formula  symmetry  case  method  remark  result
Fe-Co-Pt compound FeCo3Pt  #11  at 12 GPa  GGA-PBEsol  doubtful  spin polarization P close to the Fermi level -45.03 %
MnFe8Pt2Pd  Amm2  +4.5% shear strain between [001] and [010]  HSE  not the ground state  spin polarization P close to the Fermi level -48.55 %; maximum site-projected spin moment 4.091 Bohr magnetons
Co-Cu-In compound CoCu4In  #216  -  r²SCAN  doubtful: the cells may be in different spin or electronic states, so their differences needn't come from the stated change  spin polarization P close to the Fermi level -60.74 %; maximum site-projected spin moment 1.794 Bohr magnetons
copper silver iridium bromide (CuAgIrBr6)  #146  -2.4% biaxial strain in the (0001) plane  optPBE-vdW  doubtful: the smearing may have much effect on the result  spin polarization P close to the Fermi level -42.32 %; maximum site-projected spin moment 0.315 Bohr magnetons